Calculated properties

At the LAK on r2SCAN geometries level, heavily doped InAs (F-43m) with 3.12% substitution of In by Hf ([Hf] = 5.6×10²⁰ cm⁻³) (periodically arranged neutral impurities, cell dimensions from r2SCAN+rVV10 for the undoped crystal, no spin-orbit interaction) (remark: not checked against measurements; dopant states pin the Fermi level, so the carrier count is an estimate) shows a mean energy of the second-lowest majority-spin Hf d level in the conduction band (above the valence band edge) of 2.36 eV, a bottom of the second-lowest majority-spin Hf d level in the conduction band (above the valence band edge) of 2.28 eV, a top of the second-lowest majority-spin Hf d level in the conduction band (above the valence band edge) of 2.54 eV, a filling of the second-lowest majority-spin Hf d level in the conduction band of 0.0 % and a share on Hf of the second-lowest majority-spin Hf d level in the conduction band of 31 %.